Calculated properties

Q: What does DFT (r2SCAN) give for an yttrium-for-scandium substitution (12-fold site) in ZnSc₆Te₂ [P6̄2m, No. 189] (1 out of 18)?
A: The ΔE_sub is 0.33 eV.

Q: What does HSE06+D3(BJ) give for a tellurium-for-selenium substitution in V₂Se [P4/nmm, No. 129] (1 out of 8) (remark: doubtful: it includes the strain energy of another functional's geometry)?
A: The ΔE_sub is 1.14 eV.

Q: What does PET-MAD-S 1.6 (machine-learned potential) give for an indium-for-aluminum substitution in B2 AlCo (1 out of 16)?
A: The ΔE_sub is 2.21 eV.

Q: What does r2SCAN+rVV10 give for a niobium-for-nickel substitution in L12 Ni₃Ge (1 out of 24)?
A: The ΔE_sub is 0.88 eV.

Task: estimate the DFT (r2SCAN) result for a zinc-for-lithium substitution in VLi₂F₆ [P4₂/mnm, No. 136] (1 out of 8).
Answer: ΔE_sub 1.62 eV

Q: What does r2SCAN+SOC give for Sn substituting for Pb (site 1 of 8) in Pb8S3Se3Te2 [Pm] (1 in 16) (remark: doubtful: it includes the strain energy of another functional's geometry)?
A: The ΔE_sub is 0.23 eV.

Q: What does BEEF-vdW give for a titanium-for-tantalum substitution (site 1 of 2) in V₂Ta₃CN₄ [P6̄m2, No. 187] (1 out of 12) (remark: doubtful: it includes the strain energy of another functional's geometry)?
A: The ΔE_sub is -0.44 eV.

Task: estimate the r2SCAN+rVV10 result for a titanium-for-scandium substitution (site 2 of 5) in InSc₅YN₇ [R3m, No. 160] (1 out of 15) (remark: doubtful: it includes the strain energy of another functional's geometry).
Answer: ΔE_sub 0.65 eV

Task: estimate the optB88-vdW result for an antimony-for-arsenic substitution (site 3 of 6) in ordered In₀.₁₂₅Ga₀.₈₇₅P₀.₂₅As₀.₇₅ [Cm, No. 8] (1 out of 12) (remark: doubtful: it includes the strain energy of another functional's geometry).
Answer: ΔE_sub 0.53 eV

Task: estimate the DFT-PBEsol result for Ti substituting for In (site 1 of 4) in In4Al3PAs6 [R3m] (1 in 12) (remark: doubtful: it relaxed to a cell whose proportions differ from the given one's by over 8%).
Answer: ΔE_sub 0.19 eV

Task: estimate the optB88-vdW result for a gold-for-nickel substitution (next to 12 Ni) in Ni₁₃Fe₃ [P6̄m2, No. 187] (1 out of 39) (remark: doubtful: it includes the strain energy of another functional's geometry).
Answer: ΔE_sub 0.47 eV

Task: estimate the r2SCAN+rVV10 result for a copper-for-magnesium substitution in Pd₆TaMg [P4/mmm, No. 123] (1 out of 4).
Answer: ΔE_sub 1.76 eV

Q: What does DFT-PBEsol give for a tin-for-aluminum substitution (site 3 of 3) in Al₅Ag₄Ca₂ [Fmmm, No. 69] (1 out of 15)?
A: The ΔE_sub is 0.16 eV.

Q: What does hybrid DFT (HSE06) give for a silicon-for-phosphorus substitution in Tl₃PO₄ [P6₃, No. 173] (1 out of 4) (remark: doubtful: it includes the strain energy of another functional's geometry)?
A: The ΔE_sub is 1.78 eV.

Q: What does TM give for Ca substituting for Mg in Mg3RhPd2Ga3 [P-62m] (1 in 9) (remark: doubtful: it includes the strain energy of another functional's geometry)?
A: The ΔE_sub is 0.47 eV.

Q: What does DFT (r2SCAN) give for a gallium-for-tantalum substitution in TaBiBa₂O₆ [R3̄, No. 148] (1 out of 4)?
A: The ΔE_sub is 6.70 eV.

Task: estimate the DFT (LDA) result for an indium-for-boron substitution in CuBO₂ [I4̄2d, No. 122] (1 out of 10) (remark: doubtful: it includes the strain energy of another functional's geometry).
Answer: ΔE_sub 3.63 eV

Task: estimate the BLYP result for Fe substituting for Co in Y5Co2Pt [Fmmm] (1 in 8) (remark: doubtful: it includes the strain energy of another functional's geometry).
Answer: ΔE_sub 0.59 eV

Task: estimate the rVV10 result for a tin-for-gallium substitution (site 1 of 8) in ordered GaTe₀.₁₂₅Se₀.₅S₀.₃₇₅ [P3m1, No. 156] (1 out of 24).
Answer: ΔE_sub 1.25 eV

Q: What does hybrid DFT (HSE06) give for As substituting for Ge (site 3 of 3) in CaGe2O5 [P-1] (1 in 8)?
A: The ΔE_sub is 3.14 eV.

Task: estimate the r2SCAN+D3(BJ)-ATM result for a fluorine-for-oxygen substitution (4-fold site) in AgKCO₃ [Ibca, No. 73] (1 out of 12).
Answer: ΔE_sub 1.15 eV

Q: What does DFT-PBEsol give for Ga substituting for Cd (site 1 of 4) in Mg3Cd4S6Se [Cm] (1 in 8)?
A: The ΔE_sub is 0.89 eV.

Task: estimate the PET-OMAD-S (machine-learned potential) result for an arsenic-for-phosphorus substitution (6-fold site) in Fe₆MgP₄ [P6̄m2, No. 187] (1 out of 12).
Answer: ΔE_sub 1.25 eV

Task: estimate the DFT-PBEsol result for Hg substituting for B in Ga3BAs4 [P1] (1 in 4).
Answer: ΔE_sub -0.27 eV